Crystal, Case, Theory, Remark, min. Ga-As bond distance [angstrom], Maximum Ga–As bond length [angstrom], Ga–F(ads) bond length [angstrom]
clean (110) surface of GaAs, "surface Ga atom (bonded to 3 As, and to F of the adsorbate; 0.3 Å below the adsorbate-free surface's top heavy atom; one of 4 alike) beside reacted SF6 (split into F3S (with no bond to the surface) and 3 × F (on Ga)), θ = 0.74 nm⁻²", r2SCAN+rVV10, other products may be lower, 2.41, 2.54, 1.89